{"formula": "interface between Ti2Pd3 and diamond (111)", "xc": "r2SCAN with HSE06 band edges", "remark": "this method failed its lab check", "electron injection barrier [eV]": 3.85, "hole injection barrier [eV]": 1.44}
{"formula": "interface between VNi3 and ZnSe (001)", "xc": "r2SCAN with HSE06 band edges", "remark": "this method failed its lab check", "electron injection barrier [eV]": 1.20, "hole injection barrier [eV]": 1.09}
{"formula": "C54-TiSi2(010)/Si(001) interface", "xc": "HSE06", "remark": "an idealized interface; the same calculation in r2SCAN failed its lab check", "electron Schottky barrier height [eV]": 0.38, "valence-band Schottky barrier [eV]": 0.77}
{"formula": "interface between Ni3Ge and α-Ga2O3 (0001)", "xc": "r2SCAN with HSE06 band edges", "remark": "this method failed its lab check", "electron injection barrier [eV]": 0.37, "hole injection barrier [eV]": 4.26}
{"formula": "I41md NbP(001) on I4/mmm Ba2ZnN2(001)", "xc": "r2SCAN+rVV10 with HSE06 band edges", "remark": "this method failed a lab check: a barrier's change between two metals on one substrate", "electron injection barrier [eV]": 0.12, "hole injection barrier [eV]": 1.07}
{"formula": "a-B0.6Si0.4O1.03N0.44–4H-SiC interface", "xc": "r2SCAN with hybrid band edges", "remark": "a learned potential made the glass; this method failed a lab check: barrier for electrons", "conduction band discontinuity ΔE_c (positive if higher in B0.6Si0.4O1.03N0.44) [eV]": 3.712}
{"formula": "P-6m2 TaN(10-10) on Fm-3m Cs2TeCl6(100)", "xc": "r2SCAN+rVV10 with HSE06 band edges", "remark": "this method failed a lab check: a barrier's change between two metals on one substrate", "electron injection barrier [eV]": 2.64, "hole injection barrier [eV]": 0.55}
{"formula": "P-6m2 MoP(10-10) on P63/mmc Mg3BN3(10-10)", "xc": "r2SCAN+rVV10 with HSE06 band edges", "remark": "this method failed a lab check: a barrier's change between two metals on one substrate", "electron injection barrier [eV]": 1.63, "hole injection barrier [eV]": 0.94}